vdW-DF2 predicts that YScRuAg [P4mm] has an average DOS within approximately ±0.2 eV of the Fermi level of 0.656 states/eV per atom and an average vF of 4.057 10⁵ m/s.
HISS predicts that ordered CaIn₀.₅Ga₀.₅P [P4mm] (at 3 GPa) has an average DOS within approximately ±0.2 eV of the Fermi level of 0.159 states/eV per atom.
DFT (LDA) gives Ti₄CuZn [P4/mmm] an average DOS within approximately ±0.2 eV of the Fermi level of 0.921 states/eV per atom.
DFT (LDA) gives VWAuPt [Pmmm] an average DOS within approximately ±0.2 eV of the Fermi level of 0.904 states/eV per atom and an average vF of 3.285 10⁵ m/s.
DFT (PBEsol) gives Ba2FeLi [R3m] (remark: not the ground state) an average DOS within approximately ±0.2 eV of the Fermi level of 1.928 states/eV per atom, an average vF of 1.496 10⁵ m/s, a spin polarization near the Fermi level of -49.30 % and a maximum local spin moment of 2.671 μ_B.
r2SCAN+D3(BJ)-ATM predicts that LuTi₂Ga₄ [I4/mmm] (uniaxial strain ε = +1.2% along [001]) has an average DOS within approximately ±0.2 eV of the Fermi level of 0.713 states/eV per atom, a total energy per atom referenced to zero strain of 1.100 meV/atom and a uniaxial stress (tension positive) of 1.782 GPa.
HSE12s+SOC gives BaRhZn₂ [R3m] (keeping the BaRhCu₂ lattice) an average DOS within approximately ±0.2 eV of the Fermi level of 0.426 states/eV per atom and an average vF of 4.547 10⁵ m/s.
r2SCAN-L predicts that AuPt₂ [P3̄m1] (keeping the IrPt₂ lattice) has an average DOS within approximately ±0.2 eV of the Fermi level of 1.200 states/eV per atom and an average vF of 4.002 10⁵ m/s.
DFT (PBEsol) gives Ti₃Mo₂Pt [P4/mmm] (at 6 GPa) an average DOS within approximately ±0.2 eV of the Fermi level of 0.958 states/eV per atom.
r2SCAN+SOC predicts that RhRu₃ [P6₃/mmc] (remark: doubtful) has an average DOS within approximately ±0.2 eV of the Fermi level of 0.923 states/eV per atom.
DFT (r2SCAN) gives CaAg₂In [Fm3̄m] (at 4.5 GPa) an average DOS within approximately ±0.2 eV of the Fermi level of 0.402 states/eV per atom and an average vF of 8.327 10⁵ m/s.
r2SCAN-L predicts that ordered ScP₀.₂₅As₀.₇₅ [Cmmm] (uniaxial strain ε = +1.5% along [010]) has an average DOS within approximately ±0.2 eV of the Fermi level of 0.112 states/eV per atom.
hybrid DFT (HSE06) predicts that WZrTa₂Ge₂ [I4mm] (keeping the HfZrTa₂Ge₂ lattice) has an average DOS within approximately ±0.2 eV of the Fermi level of 0.470 states/eV per atom.
r2SCAN+D3(BJ)-ATM+SOC gives HfSeTe [P3m1] (at 6 GPa) an average DOS within approximately ±0.2 eV of the Fermi level of 0.226 states/eV per atom.
v2-sregTM gives ordered RuTa₀.₅Nb₀.₅N₂ [P3m1] (keeping the Ti₂TaNbN₄ lattice) an average DOS within approximately ±0.2 eV of the Fermi level of 0.503 states/eV per atom.
DFT (PBEsol) predicts that MoPt₂ [Immm] (uniaxial strain ε = -3% along [010]) has an average DOS within approximately ±0.2 eV of the Fermi level of 0.598 states/eV per atom, an average vF of 5.237 10⁵ m/s, a total energy per atom referenced to zero strain of 11.72 meV/atom and a uniaxial stress (tension positive) of -8.279 GPa.